First-principles data

Formula	Space group	System	Functional	Remark	Energy of the first plasmon for the polarisation of highest conductivity or averaged over polarisations [eV]
MgHgCd	Amm2, no. 38	-	r2SCAN, for the best-conducting or the mean polarisation	-	8.55
LiSc2O3	C2/m, no. 12	-	r2SCAN, for the best-conducting or the mean polarisation	-	2.49
Na2AuC6	P-3m1, no. 164	wavelength: 633, thickness: 10	PBE, for the best-conducting or the mean polarisation	-	1.85
B2 PdAl	Pm-3m	-	r2SCAN, for the best-conducting or the mean polarisation	-	2.38
Y3SeI2	R-3m, no. 166	-	r2SCAN+rVV10, for the best-conducting or the mean polarisation	-	16.56
double perovskite LiBa2OsO6	-	-	r2SCAN, for the best-conducting or the mean polarisation	-	0.81
SrAgBr	P4/nmm	-	r2SCAN, for the best-conducting or the mean polarisation	-	3.01
SrCaPt	F-43m	wavelength: 633, thickness: 10	PBEsol, for the best-conducting or the mean polarisation	above a zero of ε1 at 0.29 eV that is too damped to count	2.79
Mg5Hg4Sb	P4/mmm, no. 123	wavelength: 633, thickness: 10	PBEsol, for the best-conducting or the mean polarisation	-	9.89
Zr3Cu4Si2	P-62m, no. 189	-	r2SCAN, for the best-conducting or the mean polarisation	above a zero of ε1 at 1.18 eV that is too damped to count	16.36
Y5Se4	I4/m, no. 87	wavelength: 633, thickness: 10	PBEsol, for the best-conducting or the mean polarisation	-	15.08
Th3CO	P3m1, no. 156	-	r2SCAN, for the best-conducting or the mean polarisation	-	13.89
Ca4Hf5N8	P-3m1, no. 164	-	r2SCAN+rVV10, for the best-conducting or the mean polarisation	-	2.05
Th2O2Te3	P4mm, no. 99	-	r2SCAN+rVV10, for the best-conducting or the mean polarisation	-	15.09
CaScMg6B4	P3m1	wavelength: 700, thickness: 10	r2SCAN, for the best-conducting or the mean polarisation	-	6.53
Ca4MgTl5	P4/mmm, no. 123	-	r2SCAN, for the best-conducting or the mean polarisation	-	10.61
Mg3Pd3InSb2	P3m1, no. 156	-	r2SCAN, for the best-conducting or the mean polarisation	-	2.49
Na3NiGe3	Cmcm, no. 63	wavelength: 633, thickness: 10	r2SCAN+rVV10, for the best-conducting or the mean polarisation	above a zero of ε1 at 1.02 eV that is too damped to count	13.82
GeNb3S6	P63/mcm, no. 193	-	r2SCAN+rVV10, for the best-conducting or the mean polarisation	-	0.85
Sr14C38P7	P-3, no. 147	wavelength: 633, thickness: 10	r2SCAN, for the best-conducting or the mean polarisation	-	1.86
Pt2NiSi	I4/mcm, no. 140	-	r2SCAN, for the best-conducting or the mean polarisation	-	18.84
ScNi2In	Fm-3m, no. 225	-	r2SCAN, for the best-conducting or the mean polarisation	-	13.50
Nb3AlB5	P-62m, no. 189	wavelength: 633, thickness: 10	r2SCAN, for the best-conducting or the mean polarisation	-	22.32
PbCl2-type ZrSb2	-	-	r2SCAN+rVV10, for the best-conducting or the mean polarisation	-	16.94
YIr2	P63/mmc, no. 194	wavelength: 633, thickness: 10	r2SCAN, for the best-conducting or the mean polarisation	-	10.26
Zr2SeS2	C2/m, no. 12	-	r2SCAN, for the best-conducting or the mean polarisation	above a zero of ε1 at 1.75 eV that is too damped to count	19.94
alpha-Nb2C	Pnma, no. 62	-	r2SCAN, for the best-conducting or the mean polarisation	above a zero of ε1 at 0.37 eV that is too damped to count	20.95
CaHf2TiN4	R-3m, no. 166	wavelength: 633, thickness: 10	r2SCAN, for the best-conducting or the mean polarisation	-	14.46
MgGa3	I4/mmm	-	r2SCAN, for the best-conducting or the mean polarisation	-	13.78
CaCu4Sn2	I4/mcm, no. 140	-	r2SCAN, for the best-conducting or the mean polarisation	above a zero of ε1 at 1.49 eV that is too damped to count	13.40
CaYPtZn	F-43m, no. 216	wavelength: 633, thickness: 10	PBEsol, for the best-conducting or the mean polarisation	-	11.54
GaAl2Ge3	P2/m, no. 10	-	r2SCAN, for the best-conducting or the mean polarisation	-	16.51